{"formula": "ordered GaAs₀.₂Sb₀.₈ (100) surface", "sg": "Imm2", "case": "6.5 Å film", "xc": "WC", "remark": "doubtful: it includes the strain energy of another functional's geometry", "surface energy [J/m2]": 0.60}
{"formula": "ordered Ge₀.₅Si₀.₅O₂ (010) surface", "sg": "P2₁/c", "case": "8.7 Å film", "xc": "r²SCAN", "remark": "doubtful: it includes the strain energy of another functional's geometry", "surface energy [J/m2]": 1.27}
{"formula": "Cd₂ZnS₂Se (010) surface", "sg": "Imm2", "case": "12.2 Å film", "xc": "GGA-PBE", "remark": "doubtful: it includes the strain energy of another functional's geometry", "surface energy [J/m2]": 0.36}
{"formula": "VW", "sg": "Cmmm", "case": "(010) surface, 8.8 Å film", "xc": "GGA-PBE", "remark": "doubtful: it includes the strain energy of another functional's geometry", "surface energy [J/m2]": 2.84}
{"formula": "rock-salt LaSb", "sg": "Fm-3m", "case": "(110) surface, 4.6 Å film", "xc": "GGA-PBE", "remark": "doubtful: it includes the strain energy of another functional's geometry", "surface energy [J/m2]": 0.79}
{"formula": "ZrCd₂ (110) surface", "sg": "I4/mmm", "case": "11.0 Å film", "xc": "GGA-PBEsol", "surface energy [J/m2]": 1.31}
{"formula": "wurtzite BN (112̄0) surface", "case": "5.1 Å film", "xc": "GGA-PBE", "surface energy [J/m2]": 2.09}
{"formula": "NbVCO (112̄0) surface", "sg": "R3m", "case": "7.6 Å film", "xc": "MACE-MPA-0 (machine-learned potential)", "surface energy [J/m2]": 1.57}
{"formula": "ZrTa₂Ga₉ (100) surface", "sg": "C2/m", "case": "13.8 Å film", "xc": "SevenNet-0 (machine-learned potential)", "surface energy [J/m2]": 0.87}
{"formula": "alpha-GeTe (112̄0) surface", "case": "10.6 Å film", "xc": "GGA-PBE", "surface energy [J/m2]": 0.28}
{"formula": "WC-type MoN (112̄0) surface", "case": "8.6 Å film", "xc": "r²SCAN", "remark": "doubtful: it includes the strain energy of another functional's geometry", "surface energy [J/m2]": 2.02}
{"formula": "WN (101̄0) surface", "sg": "P6₃mc", "case": "7.5 Å film", "xc": "GGA-PBE", "surface energy [J/m2]": 1.35}
{"formula": "ordered NiP₀.₅As₀.₅ (010) surface", "sg": "C2/m", "case": "3.5 Å film", "xc": "RPBE", "remark": "doubtful: it includes the strain energy of another functional's geometry", "surface energy [J/m2]": 0.55}
{"formula": "delta-HfN (001) surface", "case": "4.5 Å film", "xc": "GGA-PBEsol", "surface energy [J/m2]": 1.74}
{"formula": "ordered Ta₀.₅Nb₀.₅Se₄ (100) surface", "sg": "P422", "case": "6.0 Å film", "xc": "PET-OMAD-S (machine-learned potential)", "surface energy [J/m2]": 0.08}
{"formula": "B20 OsSi (001) surface", "case": "11.9 Å film", "xc": "PW91", "remark": "doubtful: it includes the strain energy of another functional's geometry", "surface energy [J/m2]": 2.61}